Within DFT-r2SCAN, hexagonal EuGaSn (P6<sub>3</sub>/mmc, no. 194) (remark: without LO-TO splitting) is found to have a highest phonon wavenumber at q = 0 (without LO–TO splitting) of 198 1/cm.
Within DFT-r2SCAN, orthorhombic F<sub>11</sub>Hf<sub>2</sub>La (Ibam, no. 72) (remark: without LO-TO splitting) is found to have a highest phonon wavenumber at q = 0 (without LO–TO splitting) of 653 1/cm.
Within DFT-r2SCAN, monoclinic F<sub>4</sub>Sr (C2/m, no. 12) (remark: has imaginary modes; without LO-TO splitting) is found to have a highest phonon wavenumber at q = 0 (without LO–TO splitting) of 563 1/cm.
orthorhombic As<sub>2</sub>BaZn<sub>2</sub> was studied in DFT-r2SCAN (remark: without LO-TO splitting), where its highest phonon wavenumber at q = 0 (without LO–TO splitting) equals 225 1/cm.
orthorhombic Au<sub>2</sub>BaP<sub>4</sub> (Fddd, no. 70) was studied in DFT-r2SCAN (remark: without LO-TO splitting), where its highest phonon wavenumber at q = 0 (without LO–TO splitting) equals 454 1/cm.
CuAu-ordered Ga2SbAs (P-4m2) was studied in r2SCAN+rVV10 (remark: without LO-TO splitting), where its highest phonon wavenumber at q = 0 (without LO–TO splitting) equals 248 1/cm.
Within DFT-r2SCAN, rhombohedral O<sub>6</sub>RhY<sub>3</sub> (R-3, no. 148) (remark: without LO-TO splitting) is found to have a highest phonon wavenumber at q = 0 (without LO–TO splitting) of 620 1/cm.
cubic NiSSe (P2<sub>1</sub>3, no. 198) was studied in DFT-r2SCAN (remark: without LO-TO splitting), where its highest phonon wavenumber at q = 0 (without LO–TO splitting) equals 383 1/cm.
orthorhombic CoNdO<sub>3</sub> was studied in r2SCAN+U (remark: without LO-TO splitting), where its highest phonon wavenumber at q = 0 (without LO–TO splitting) equals 704 1/cm.
monoclinic B<sub>2</sub>GeMgO<sub>6</sub> (C2/c, no. 15) was studied in DFT-r2SCAN (remark: without LO-TO splitting), where its highest phonon wavenumber at q = 0 (without LO–TO splitting) equals 1152 1/cm.
monoclinic LaO<sub>7</sub>Ti<sub>3</sub> (P2<sub>1</sub>/m, no. 11) was studied in r2SCAN+U (remark: without LO-TO splitting), where its highest phonon wavenumber at q = 0 (without LO–TO splitting) equals 737 1/cm.
Within r2SCAN+U, monoclinic O<sub>8</sub>SrV<sub>4</sub> (C2/m, no. 12) (remark: has imaginary modes; without LO-TO splitting) is found to have a highest phonon wavenumber at q = 0 (without LO–TO splitting) of 663 1/cm.
triclinic K<sub>2</sub>Mg(H<sub>2</sub>P<sub>2</sub>O<sub>7</sub>)<sub>2</sub>·2H<sub>2</sub>O (P-1, no. 2) was studied in DFT-r2SCAN (remark: without LO-TO splitting), where its highest phonon wavenumber at q = 0 (without LO–TO splitting) equals 3445 1/cm.
rhombohedral LiNbO<sub>6</sub>Sr<sub>3</sub> (R-3c, no. 167) was studied in DFT-r2SCAN (remark: without LO-TO splitting), where its highest phonon wavenumber at q = 0 (without LO–TO splitting) equals 727 1/cm.
Within r2SCAN+U, triclinic O<sub>7</sub>Ti<sub>4</sub> (P1, no. 1) (remark: without LO-TO splitting) is found to have a highest phonon wavenumber at q = 0 (without LO–TO splitting) of 759 1/cm.
tetragonal CaFe<sub>2</sub>P<sub>2</sub> (I4/mmm, no. 139) was studied in DFT-r2SCAN (remark: without LO-TO splitting), where its highest phonon wavenumber at q = 0 (without LO–TO splitting) equals 375 1/cm.